Computed values

BH₆Li (Fdd2, #43) | HSE06 hybrid DFT | formation energy -0.2 eV atom⁻¹
ScNi4Be (Cmmm) | r2SCAN meta-GGA | formation energy -0.4 eV atom⁻¹
Ti2BBi2 (P63/mmc) | DFT (PBE) | formation energy -0.3 eV atom⁻¹
BrCl₂Lu₃O₃ (Pmmn, #59) | DFT (PBE) | formation energy -2.9 eV atom⁻¹
As₂MnV (Pmc2₁, #26) | r2SCAN meta-GGA | formation energy -0.5 eV atom⁻¹
MgP₂Zn₂ (P-3m1, #164) | DFT (PBE) | formation energy -0.4 eV atom⁻¹
Ga₂Sb₄SiZn (I-4, #82) | HSE06+D3 | formation energy -0.1 eV atom⁻¹
Al₃LaPd₂ (P6/mmm, #191) | DFT (PBEsol) | formation energy -0.8 eV atom⁻¹
MnPdAu2 (I4/mmm) | DFT (PBE) | formation energy -0.2 eV atom⁻¹
B₄SnTi₃ (R-3m, #166) | r2SCAN meta-GGA | formation energy -0.9 eV atom⁻¹
C₂CoK₂O₆ (C2/m, #12) | r²SCAN+rVV10 | formation energy -1.7 eV atom⁻¹
NaLi(HSO4)2 (P1) | r²SCAN+rVV10 | formation energy -1.6 eV atom⁻¹